First-principles data

According to DFT-HSE06, the (001) surface plane of Mg5Pt6Al (space group Immm, No. 71) (18.7-Å-thick slab) has a density of states within about 0.2 eV of the Fermi level of 0.273 states/eV per atom. At the DFT-PBEsol level, the (110) surface plane of TiIn (space group Pmma, No. 51) (10.2-Å-thick slab) shows a density of states within about 0.2 eV of the Fermi level of 1.077 states/eV per atom. At the DFT-PBEsol level, the (001) surface plane of LaIrO4 (space group P21/c, No. 14) (7.4-Å-thick slab) shows a density of states within about 0.2 eV of the Fermi level of 0.564 states/eV per atom. At the rev-vdW-DF2 level, the (100) surface plane of MgLaIrGe2 (space group I-4m2, No. 119) (8.3-Å-thick slab) shows a density of states within about 0.2 eV of the Fermi level of 0.632 states/eV per atom. At the DFT-PBEsol level, the (110) surface plane of Ti2WRh (space group P4/mmm, No. 123) (6.6-Å-thick slab) shows a density of states within about 0.2 eV of the Fermi level of 1.262 states/eV per atom. According to r2SCAN+D3(BJ), Sc5ZrAu4 (space group P4/mmm, No. 123) has a density of states within about 0.2 eV of the Fermi level of 0.782 states/eV per atom. At the r2SCAN+SOC level, YPd2ZnGa2 (space group P-3m1, No. 164) shows a density of states within about 0.2 eV of the Fermi level of 0.410 states/eV per atom. At the DFT-HSE06 level, V3S4 (space group C2/m, No. 12) (remark: not the ground state) shows a density of states within about 0.2 eV of the Fermi level of 0.110 states/eV per atom, a spin polarisation near the Fermi level of 15.48 % and a largest spin moment on one atom of 2.073 μB. At the DFT-HSE06 level, a (0001) surface slab of AsTe2 (thickness ~11 Å, S replacing the outermost Te atoms) (remark: doubtful) shows a density of states within about 0.2 eV of the Fermi level of 0.362 states/eV per atom. According to DFT-r2SCAN, the (110) surface of Ta5Mo4Ni (space group P4/mmm) (4.5 Å film) has a density of states within about 0.2 eV of the Fermi level of 1.035 states/eV per atom. According to mBEEF, the (001) surface plane of Hf2Au8Zn (space group Immm, No. 71) (6.3-Å-thick slab) has a density of states within about 0.2 eV of the Fermi level of 0.279 states/eV per atom. At the optB88-vdW level, the (110) surface plane of Zr4CN (space group I41md, No. 109) (5.4-Å-thick slab) shows a density of states within about 0.2 eV of the Fermi level of 0.911 states/eV per atom. According to DFT (LDA), the (001) surface of USb (space group Fm-3m) (18.3 Å film) has a density of states within about 0.2 eV of the Fermi level of 3.761 states/eV per atom, a spin polarisation near the Fermi level of 84.13 % and a largest spin moment on one atom of 2.226 μB. At the DFT-PBEsol level, YNb2B6 (space group P6/mmm) shows a density of states within about 0.2 eV of the Fermi level of 0.226 states/eV per atom, a shear modulus (Hill average) of 214.7 GPa, a Young's modulus (Hill average) of 502.9 GPa, an elastic constant C11 of 561.1 GPa, an elastic constant C12 of 69.73 GPa and an elastic constant C13 of 156.1 GPa. At the DFT (LDA) level, the (110) surface of CaSc4Pd5 (space group P4/mmm) (7.0 Å film) shows a density of states within about 0.2 eV of the Fermi level of 0.624 states/eV per atom. At the r2SCAN+rVV10 level, the (100) surface plane of CaFeCoC2 (space group I-4m2, No. 119) (8.5-Å-thick slab) shows a density of states within about 0.2 eV of the Fermi level of 0.422 states/eV per atom. According to DFT (LDA), a (110) film of IrCoAl2 (about 10 Å thick, with Ge for the outermost Al) has a density of states within about 0.2 eV of the Fermi level of 0.422 states/eV per atom. At the N12 level, a (100) surface slab of RuAl8 (t_film ≈ 13 Å, surface ∥ parent {110}_cubic, outermost Al → Ga) shows a density of states within about 0.2 eV of the Fermi level of 0.446 states/eV per atom. According to DFT-PBEsol, the (11-20) surface plane of CoAgCu2 (space group R3m, No. 160) (7.8-Å-thick slab) has a density of states within about 0.2 eV of the Fermi level of 0.741 states/eV per atom, a spin polarisation near the Fermi level of -50.11 % and a largest spin moment on one atom of 1.815 μB. According to DFT-r2SCAN, the (001) surface of ScZrGe (space group P4/nmm) (15.0 Å film) has a density of states within about 0.2 eV of the Fermi level of 0.588 states/eV per atom. At the DFT (LDA) level, the (11-20) surface plane of ZnSnSbBi (space group R3m, No. 160) (9.1-Å-thick slab) shows a density of states within about 0.2 eV of the Fermi level of 0.130 states/eV per atom. At the DFT-PBEsol level, a (001) film of TiMoAl4 (about 12 Å thick ({001} on the underlying tetragonal axes), with Ni for the outermost Ti) shows a density of states within about 0.2 eV of the Fermi level of 0.676 states/eV per atom. At the HISS level, the (11-20) surface plane of BaAgSi (space group P63/mmc, No. 194) (4.4-Å-thick slab) shows a density of states within about 0.2 eV of the Fermi level of 0.619 states/eV per atom. According to v2-sregTM, the (001) surface plane of Sc2SbSe (space group Pmmn, No. 59) (20.7-Å-thick slab) has a density of states within about 0.2 eV of the Fermi level of 0.519 states/eV per atom.